Calculated properties

B2GP-PLYP-D3(BJ)//ωB97X-D3(BJ) gives the reaction RuHCl$_2$(g) + e⁻ → RuHCl⁻(g) + Cl(g) (remark: not checked against measurements) a thermodynamic threshold (T = 0 K) of 1.55 eV.
r2SCAN-D4//ωB97X-D3(BJ) gives the gas-phase dissociative ionization e⁻ + HfHF → HfH + F⁺ + 2 e⁻ (remark: not checked against measurements) a thermodynamic threshold (T = 0 K) of 24.43 eV.
PBE0-D3(BJ)//ωB97X-D3(BJ) gives the gas-phase dissociative ionization e⁻ + SnOI → SnO⁺ + I + 2 e⁻ (remark: not checked against measurements) a thermodynamic threshold (T = 0 K) of 10.43 eV.
PBE0-D3(BJ)//ωB97X-D3(BJ) gives the reaction WF$_3$(g) + e⁻ → WF$_2$⁻(g) + F(g) (remark: not checked against measurements; a ground state's spin is unsure) a thermodynamic threshold (T = 0 K) of 4.36 eV.
ωB97M-V//ωB97X-D3(BJ) gives the gas-phase EI fragmentation pathway WF$_3$ + e⁻ → WF$_2$ + F⁺ + 2e⁻ (remark: not checked against measurements; a ground state's spin is unsure) a thermodynamic threshold (T = 0 K) of 22.54 eV.
r2SCAN-D4//ωB97X-D3(BJ) predicts that the gas-phase EI fragmentation pathway FeBr$_2$(CO)$_2$ + e⁻ → FeBr(CO)$_2$ + Br⁺ + 2e⁻ (remark: not checked against measurements; a ground state's spin is unsure) has a thermodynamic threshold (T = 0 K) of 14.38 eV.
PBE0-D3(BJ)//ωB97X-D3(BJ) gives the reaction LaOF(g) + e⁻ → LaF⁻(g) + O(g) (remark: not checked against measurements) a thermodynamic threshold (T = 0 K) of 6.43 eV.
CCSD(T)//ωB97X-D3(BJ) gives the gas-phase dissociative electron attachment e⁻ + SeH(iPr) → Se(iPr) + H⁻ (remark: not checked against measurements) a thermodynamic threshold (T = 0 K) of 2.50 eV.
B2GP-PLYP-D3(BJ)//ωB97X-D3(BJ) gives the gas-phase dissociative ionization e⁻ + SnH(OMe)2 → SnH(OMe) + OCH3⁺ (rearranged) + 2 e⁻ (remark: not checked against measurements) a thermodynamic threshold (T = 0 K) of 8.92 eV.
r2SCAN-D4//ωB97X-D3(BJ) predicts that the gas-phase ion-pair formation e⁻ + Ge(CH2tBu)Cl3 → GeCl3⁻ + CH2tBu⁺ (rearranged) + e⁻ (remark: not checked against measurements) has a thermodynamic threshold (T = 0 K) of 5.72 eV.
ωB97M-V//ωB97X-D3(BJ) gives ion-pair production in the gas phase (e + MoH$_2$F$_2$ → MoHF$_2$⁺ + H⁻ + e) (remark: not checked against measurements; a ground state's spin is unsure) a thermodynamic threshold (T = 0 K) of 10.85 eV.
PBE0-D3(BJ)//ωB97X-D3(BJ) gives the gas-phase dissociative electron attachment e⁻ + OsCp2 → OsCp⁻ + Cp (remark: not checked against measurements; a ground state's spin is unsure) a thermodynamic threshold (T = 0 K) of 5.92 eV.